Simulation summary

hydroxylated monoclinic ZrO2(-111), with 4.5 bridging OH per nm², N atom (bonded to 2 C and Si, and to Zr of the surface) of intact adsorbed SiH2(NEt2)2, coverage 0.75 per nm²; HSE06 ΔSCF on r²SCAN+rVV10 geometries (remark: not checked against measurements; a bond of the surface opens); core-level N 1s binding-energy shift (relative to N bonded to 2 C and Si in gaseous SiH2(NEt2)2) -0.41 eV